First-principles data

Formula & Symmetry & Case & Theory & Remark & γ_surf [J/m2] & experiment \\
\hline
monoclinic FeCo4Ni8 (100) surface & C2/m & 11.7 Å thick & HSE & doubtful: it includes the strain energy of another functional's geometry & 1.97 & - \\
trigonal MgIn6Sn2 (10-10) surface & P-3m1 & 9.0 Å thick & HSE & doubtful: it includes the strain energy of another functional's geometry & 0.29 & - \\
orthorhombic MgGaNO (100) surface & Pca21 & 5.6 Å thick & r2SCAN+SOC & doubtful: it includes the strain energy of another functional's geometry & 1.59 & - \\
tetragonal YRuSn3 (100) surface & I4mm & 4.7 Å thick & r²SCAN & doubtful: the cells may differ in a second way, such as a distortion that only some of them made, so their differences needn't come from the stated change & 0.78 & - \\
alpha-UO3 (10-10) surface & P-3m1 & 19.5 Å thick & GGA-PBEsol & - & 0.68 & - \\
tetragonal Ta2WB2 (100) surface & P4/mbm & 9.1 Å thick & r²SCAN & - & 3.93 & - \\
orthorhombic BaCoSi2 (100) surface & Pmmn & 3.9 Å thick & HSE & doubtful: it includes the strain energy of another functional's geometry & 1.05 & - \\
monoclinic CaZn3Ge2 (001) surface & C2/m & 13.5 Å thick & HSE & doubtful: it includes the strain energy of another functional's geometry & 0.62 & - \\
tetragonal BaCa3Pd (100) surface & I4mm & 8.6 Å thick & r²SCAN & - & 0.47 & - \\
Au & Fm-3m & (10-10) surface, 11.1 Å film & r²SCAN & - & 0.98 & Au (fcc, Fm-3m): mean surface energy = 1.4 J/m² (solid surface tension) \\
trigonal NiSiP2 (11-20) surface & P3m1 & 6.9 Å thick & r²SCAN & - & 1.09 & - \\
tetragonal Ti2Ge (101) surface & I4/mcm & 3.9 Å thick & GGA-PBEsol & - & 2.01 & - \\